compound; symmetry; case; method; remark; result
thermal ALD of CuAl2 on Al-terminated θ-CuAl2(001) from [Cu(iPr-amd)]2, then Al(CH3)3, then H2; -; doses: 10 Pa for 2 s then 100 Pa for 10 s then 100 Pa for 10 s, with 5 s purges, iPr-amd: N,N'-diisopropylacetamidinate; a mean-field microkinetic model on optB88-vdW//rev-vdW-DF2 (worse than guessing on published processes); "this model missed its lab check; the precursor already loosens a ligand as it lands; the model has no sink for the precursor's carbon, so any that stays limits growth; saturation is unsure, as dense layers rebuild the surface; no growth of CuAl2, with solid AlN favoured; that may be false, as this functional puts deposition too far uphill"; "net Al growth per cycle (100 °C) 0.00 atoms/nm²; net Cu growth per cycle (100 °C) 0.00 atoms/nm²"
reaction of HF with Ga(NH2)2(NH3)–NHGa(NH2)2(NH3) (model compound for GaN) that cleaves the Ga–N linkage in aqueous solution; -; 3 further explicit waters, etchant at 1 mol/L, a path on which the metal first binds the new group; ωB97M-V/C-PCM//B3LYP-D4; "this method missed its lab check; includes the metal's uptake of water; the metal may hold too few waters; forms with a further bridge, which can be much lower, were left out"; "Gibbs energy of the reactant complex relative to the separated reactants (25 °C) -149.6 kJ/mol; Gibbs energy of the first transition state relative to the separated reactants (Ga-F forms, 25 °C) -96.9 kJ/mol; Gibbs energy of the intermediate relative to the separated reactants (with the bond whole and a new group other than water on the metal, 25 °C) -123.2 kJ/mol; Gibbs energy of the second transition state relative to the separated reactants (Ga-N breaks, 25 °C) -84.0 kJ/mol; Gibbs energy of the product complex relative to the separated reactants (25 °C) -135.3 kJ/mol"
Cu2O; Pn-3m; Cl on O's site next to Cl on O's site, in its lowest form at each charge; r²SCAN; not checked against measurements; "relaxation volume (charge 0) -9.4 Å³; slope of the formation energy with tensile biaxial strain in the (001) plane (charge 0, minimum over orientations) 10 meV/%; slope of the formation energy with tensile biaxial strain in the (001) plane (charge 0, maximum over orientations) 31 meV/%; slope of the formation energy with tensile strain under uniaxial stress along [110] (charge 0, minimum over orientations) -45 meV/%; slope of the formation energy with tensile strain under uniaxial stress along [110] (charge 0, maximum over orientations) 58 meV/%"
In-substituted polar orthorhombic ZrO2 with In on 6.25% of cation sites and 1.56% of the O sites vacant to compensate it; -; (001) film at +2% biaxial strain, one quasi-random Zr30In2O63 cell, uniform polarization reversal with the polar and spacer layers swapping roles; HSE06 on r²SCAN+rVV10 geometries; "not checked against measurements; the path passes a structure below both polar states; the band's highest image may be no saddle; may be too low, as this method's own top may lie elsewhere"; switching barrier 12.8 meV per formula unit
wurtzite BeO; P63mc; Ba on Be's site; HSE; this charge state isn't settled; "distance from the Ba atom to its nearest neighbour, O (charge -2) 2.24 Å; displacement of the Ba atom from the lattice site (charge -2) 0.02 Å"
interstitial H in non-crystalline SnO2; -; -; HISS; "a learned potential made the glass; not checked against measurements; only 6 of 18 sites gave a value; in r2SCAN it would probably ionise first at some sites"; standard deviation over sites of the lowest single-hop barrier (charge -1, H moves among the metals) 0.76 eV
monoclinic ZrO2; -; N–Y complex (N(O)–Y(Zr)), charge +1, spin 1/2, on the O site with 3 Zr at a mean 2.09 Å, about C1 symmetry, nucleus: Zr with 7 O at 2.04 to 2.30 Å, 3.14 Å from the atom with the most spin; HSE; the isotropic part lacks core polarization; axial ⁹¹Zr hyperfine coupling b (A∥ = a + 2b) -2.85 MHz
amorphous indium zinc oxide with an atomic In:Zn ratio of 5:1; -; O atom (bonded to 3 In at 2.06 to 2.20 Å), defect-free, quenched sample 3; r²SCAN with semicore states; "such values missed their lab check; a learned potential made the glass"; quadrupole coupling C_Q of ¹⁷O 3.95 MHz
amorphous In-Ga oxide (In:Ga = 1:1); -; "O atom (bonded to 1 In and 2 Ga; 3.35 Å from the defect) at an O vacancy (charge 0; the missing O was bonded to 2 In and 1 Ga; nearest metals Ga at 1.6 Å, In at 2.0 Å, In at 2.3 Å, In at 3.6 Å and In at 3.7 Å)"; LAK on r²SCAN geometries; "such values missed their lab check; a learned potential made the glass"; quadrupole coupling C_Q of ¹⁷O 4.78 MHz
Co; Fm-3m; isolated [100] nanowire with a diameter of 1 nm, made, 26 atoms per repeat, 300 K, current along the wire; GGA-PBEsol; "not checked against measurements; a lower magnetic state may have been missed"; "ballistic conductance (Fermi level shifted by -0.2 eV) 12.9 G₀; ballistic conductance (Fermi level shifted by -0.1 eV) 12.9 G₀; ballistic conductance (Fermi level shifted by +0.1 eV) 12.1 G₀; ballistic conductance (Fermi level shifted by +0.2 eV) 11.7 G₀"
ordered In0.5Ga0.5As; -; primary Ga recoil, CuAu-ordered zinc blende structure, bonded to 4 As, 144-atom cell at 0 K, kicked about 3° off [-1-1-1], 68° from pointing at a bonded neighbour, on a line that passes 2.2 Å from the In atom 3.5 Å ahead, one trajectory after a recoil of 7.57 eV; r²SCAN molecular dynamics; -; "time of the highest potential energy 225.0 fs; distance of the struck atom from its site (at the highest potential energy) 4.07 Å; closest As-As approach in the cell 3.45 Å; closest As-Ga approach in the cell 2.31 Å; closest As-In approach in the cell 2.45 Å; closest Ga-Ga approach in the cell 2.65 Å"
clean p(2×2)-reconstructed Si(100) surface with asymmetric dimers; -; "gain peak (mostly the antisymmetric N-C stretch of CH3 bonded to N; the higher in wavenumber of 2 such) in the infrared difference spectrum (after less before, reacting groups only, field normal to the surface, 20 cm-1 line width) of the step HfCp(NMe2)3 → Hf(C5H5)(NMe2)2* + NMe2*, 1.2 nm² cell"; r²SCAN+rVV10; "not checked against measurements; the product may have lower forms"; infrared intensity gained (per cell, as that of one line of the same height) 2.9 km/mol
(10-14) MgCl2; -; ligand transfer Cl* + CF3COOH → CF3COO* + HCl, which hands CF3COO to a top Mg atom (originally bonded to 5 Cl), 1.56 nm² cell; r²SCAN+rVV10; -; "zero-point correction to the activation barrier (from the adsorbed state) -0.11 eV; zero-point correction to the transition-state energy (relative to the separated reactants) -0.08 eV; zero-point correction to the adsorption energy before reaction 0.03 eV; zero-point correction to the reaction energy (from the separated reactants to the separated products) -0.12 eV"
RhSi; Pnma; vacancy-mediated migration of Al, on Si's site, paired with a vacancy of Si, axes b < a < c; optB86b-vdW on r²SCAN geometries; "not checked against measurements; activation energies built on it missed their lab check"; "migration barrier (along [010]) 0.89 eV; upper bound on the migration barrier (in all three dimensions) 1.76 eV; top of the highest hop in which the guest moves (above the lowest guest-vacancy pair) 0.81 eV"
amorphous gallium zinc oxide with an atomic Ga:Zn ratio of 5:1; -; "O atom (bonded to 1 Ga and 2 Zn; 3.18 Å from the defect) at an O vacancy (charge +2; the missing O was bonded to 3 Ga; nearest metals Ga at 2.3 Å, Ga at 2.3 Å, Ga at 2.9 Å, Ga at 3.0 Å and Zn at 3.3 Å)"; r²SCAN; "not checked against measurements; a learned potential made the glass; includes a lasting rearrangement of the glass; without the cell's charged background, about 0.2 eV higher per unit of positive charge; with the core hole its sign may differ"; "initial-state O 1s binding-energy shift (relative to its element's mean in the defect-free film) -0.45 eV; initial-state O 1s binding-energy shift (relative to the same atom without the defect) 0.08 eV"
Ti in place of one Mo atom 0.7 Å below the Mo(111) surface; -; -; r²SCAN+rVV10 on rescaled rev-vdW-DF2 geometries; the same calculation in rev-vdW-DF2 missed its lab check on pure metals; "substitution energy (Ti taken from solid Ti, Mo returned to solid Mo) -0.42 eV; segregation energy (from the like site 5.2 Å deep, negative if this site is favored) 0.15 eV"
AlN; P63mc; recoiling Al atom, wurtzite structure, bonded to 4 N, 192-atom cell at 0 K, kicked about 3° off [10-10], 59° from pointing at a bonded neighbour, on a line that passes 0.5 Å from the N atom 3.6 Å ahead, one trajectory after a recoil of 97.2 eV; r²SCAN molecular dynamics; -; "potential energy over the perfect crystal's (at 3.42 fs) 5.19 eV; potential energy over the perfect crystal's (at 4.72 fs) 8.07 eV; potential energy over the perfect crystal's (at 7.4 fs) 16.93 eV; potential energy over the perfect crystal's (at 10.73 fs) 39.67 eV; potential energy over the perfect crystal's (at 16.26 fs) 26.19 eV; potential energy over the perfect crystal's (at 24.11 fs) 40.49 eV"
the reaction Ni(acac)2* → Ni(CH3C(O)CC(CH3)O)(acac)* + H* on Al/Ni-terminated NiAl(110) precovered with 3.0 C2H5 per nm²; -; 1.64 nm² cell, acac: acetylacetonate; optB88-vdW//rev-vdW-DF2; the same calculation in rev-vdW-DF2 missed its lab check on clean surfaces' barriers; "activation barrier from the adsorbed reactant 2.10 eV; energy of the transition state less that on the clean surface, both relative to the gas -0.18 eV"
amorphous Ga-Zn oxide (Ga:Zn = 2:1); -; O atom (bonded to 3 Ga at 1.86 to 1.92 Å), defect-free, quenched sample 8; LAK on r²SCAN geometries; "such values missed their lab check; a learned potential made the glass"; quadrupole coupling C_Q of ¹⁷O 5.86 MHz
aqueous cleavage of the Si-Si bond of Si(OH)3-SiH2PH2 (a cluster model of phosphorus-doped silicon) by F⁻; -; 3 further explicit waters, etchant at 1 mol/L, associative path; ωB97M-V/SMD//B3LYP-D4; "this method missed its lab check; the change with temperature is unreliable"; "Gibbs energy barrier at 80 °C (largest rise from the reactants or any minimum reached first) 50.4 kJ/mol; log10 of the Eyring rate per bond in s⁻¹ (80 °C, 1 mol/L of etchant) 5.4"
aqueous cleavage of the In-O bond of In(OH)2(H2O)-OGa(OH)2(H2O) (a cluster model of an oxide of In, Ga, Zn or Sn, such as IGZO or ITO) by H2O2 (keeping its O-O bond); -; 3 further explicit waters, etchant at 1 mol/L, a path on which the metal first binds the new group; ωB97M-V/SMD//B3LYP-D4; "this method missed its lab check; the metal has fewer neighbors than in many solids, so may react far more easily than its film; the metal may hold too few waters; ωB97M-V's barriers on metals are below measured ones; forms with a further bridge, which can be much lower, were left out"; "Gibbs energy barrier at 25 °C (largest rise from the reactants or any minimum reached first) 39.4 kJ/mol; log10 of the Eyring rate per bond in s⁻¹ (25 °C, 1 mol/L of etchant) 5.9"
zinc-blende GaP; F-43m; In migration by the interstitial mechanism, path: the lowest for long-range travel, charge +1; GGA-PBEsol; "a rival form or path lies close; not checked against measurements"; "migration volume (positive if pressure raises the barrier) -1.1 Å³; slope of the migration barrier with tensile biaxial strain in the (001) plane (minimum over orientations) -6 meV/%; slope of the migration barrier with tensile biaxial strain in the (001) plane (maximum over orientations) 31 meV/%; slope of the migration barrier with tensile strain under uniaxial stress along [110] (minimum over orientations) -33 meV/%; slope of the migration barrier with tensile strain under uniaxial stress along [110] (maximum over orientations) 48 meV/%"
α-cristobalite SiO2(101) surface with 4.9 NH2 groups per nm²; -; "C atom (in C4H10AlO; bonded to 3 H and Al) of the adsorbed product of the step N-H* + AlMe2(OiPr) → N-AlMe(OiPr)* + CH4, coverage 0.61 per nm²"; r²SCAN ΔSCF on r²SCAN+rVV10 geometries; "its lab check passed, but had no case like this; one of several forms of this termination; the surface is metastable, as it has a lower form; the product may have lower forms"; core-level C 1s binding energy (from the vacuum level of the adsorbate-free surface, calibrated to one measured line) 287.85 eV
CoSi; P213; B20 structure, in shear on (001) along [010], other stresses relaxed; r²SCAN; -; "true shear stress (at 1.4% shear strain) 1.90 GPa; true shear stress (at 3.5% shear strain) 4.70 GPa; true shear stress (at 7% shear strain) 9.13 GPa; true shear stress (at 10.5% shear strain) 13.0 GPa; true shear stress (at 14% shear strain) 15.9 GPa; true shear stress (at 15.8% shear strain) 16.7 GPa"